{"compound": "m-hafnium(IV) oxide", "system": "Ca dopant on a Hf site complexed with an O vacancy defect, charge 0, on the O site with 3 Hf at 2.04 to 2.14 Å, atom: Ca with 6 O at 2.19 to 2.34 Å, part of the defect", "method": "PBEsol ΔSCF on r2SCAN geometries", "remark": "such values missed their lab check, which had only other elements", "core-level Ca 2p binding-energy shift (relative to Ca on Hf's site at charge -2) [eV]": 0.94}